formula; symmetry; system; functional; remark; surface energy [J/m²]
MgSi₁₁C₁₁; P3m1, No. 156; (112̄2)-oriented surface; DFT (PBEsol); may be polar; 3.08
Os2B; P63/mmc; (20-23) surface; DFT (r2SCAN); -; 3.46
Co₃Ni₇; C2/m, No. 12; (3 1 0)-oriented surface; DFT (r2SCAN); -; 2.45
NaCdBS₃; Cc, No. 9; (1 1 2̄)-oriented surface; r2SCAN+rVV10; -; 0.51
TiSeS; F4̄3m, No. 216; (1 1 0)-oriented surface; r2SCAN+rVV10; -; 0.72
TmS₂ (thulium disulfide); P4/nmm, No. 129; (0 0 1)-oriented surface; r2SCAN+rVV10; -; 0.77
wurtzite BAs; P63mc; (10-13) surface; r2SCAN+rVV10; -; 1.86
KGa₅N₅H; P3m1, No. 156; (112̄0)-oriented surface; DFT (r2SCAN); -; 1.39